Calculated properties

PBE+D3(BJ) predicts that In2Ga2Se3Te (P3m1) (+3.6% shear strain between [11-20] and [0001]) has a mean distance to the nearest neighbour of 2.604 Å, a shortest distance from Te to its first shell of neighbours of 2.790 Å and a longest distance from Te to its first shell of neighbours of 2.794 Å.
DFT-r2SCAN gives Sr2Pt2Cd (Immm) (applied [100]–[010] shear of +4.5%) a mean distance to the nearest neighbour of 2.903 Å, a shortest distance from Pt to its first shell of neighbours of 2.711 Å and a longest distance from Pt to its first shell of neighbours of 2.845 Å.
DFT-PBEsol gives Mg2CdZnO4 (P4/mmm) (biaxially strained by +2% in the (110) plane, cell otherwise fixed) a mean distance to the nearest neighbour of 2.223 Å, a shortest distance from Mg to its first shell of neighbours of 2.223 Å and a longest distance from Mg to its first shell of neighbours of 2.245 Å.
DFT-PBEsol gives AuBi (P4/mmm) (remark: doubtful) a mean distance to the nearest neighbour of 3.117 Å.